DFT (PBEsol) run on intermetallic TiNbRu4Al2 (R-3m, no. 166) finished: E_form = -0.7 eV atom⁻¹
PET-OMAD-S (machine-learned potential) run on SnPbSi2 (tin lead silicide) (P3m1, no. 156) finished: E_form = 0.3 eV atom⁻¹
DFT (LDA) run on Mo3CrN4 (molybdenum chromium nitride) (P-6m2, no. 187) (remark: doubtful: it includes the strain energy of another functional's geometry) finished: E_form = -0.9 eV atom⁻¹
DFT (PBE) run on ordered Hf0.5Zr0.5Se3, nanosheet finished: E_form = -1.1 eV atom⁻¹
MACE-MPA-0+D3(BJ) (machine-learned potential) run on Hg3CdI3Br5 (Pmm2, no. 25) finished: E_form = -0.7 eV atom⁻¹
MACE-MPA-0 (machine-learned potential) run on CrSBr (Pmmn, no. 59) (remark: doubtful: it includes the strain energy of another functional's geometry) finished: E_form = -0.8 eV atom⁻¹
PET-MAD-S 1.6 (machine-learned potential) run on TiMoN2 (P-3m1) finished: E_form = -1.2 eV atom⁻¹
PET-OMAD-S (machine-learned potential) run on ZrSnTe10, sheet finished: E_form = -0.2 eV atom⁻¹
DFT (LDA) run on Y4Pt4Sn3Ge (yttrium platinum tin germanide) (P-43m, no. 215) (remark: doubtful: it includes the strain energy of another functional's geometry) finished: E_form = -1.0 eV atom⁻¹
PET-OMAD-S (machine-learned potential) run on PdTeSe (P2_13, no. 198) finished: E_form = -0.3 eV atom⁻¹
DFT (LDA) run on intermetallic LaIn6 (P4/nbm, no. 125) (remark: doubtful: it includes the strain energy of another functional's geometry) finished: E_form = -0.3 eV atom⁻¹
DFT (PBEsol) run on ordered Hf0.5Ti0.5N (P-6m2, no. 187) finished: E_form = -1.9 eV atom⁻¹